Computed values

Q: What does PBEsol ΔSCF on r²SCAN+rVV10 geometries give for a W atom (in Cl3HOW; bonded to O and 3 Cl, and to 3 O of the surface) of the adsorbed product of the step O-WCl4* + H2O → O-WCl3(OH)* + HCl (earlier: WCl5 binds at O-H and loses Cl as HCl) on hydroxylated α-Al2O3(0001), with 15.3 bridging OH per nm² (coverage 0.73 per nm²) (remark: not checked against measurements; the product may have lower forms; about the mean of a spin-split line; less sure for a transition metal in a compound)?
A: The W 4f7/2 BE shift from W with 6 bonded F neighbors in WF₆ vapor is -6.81 eV.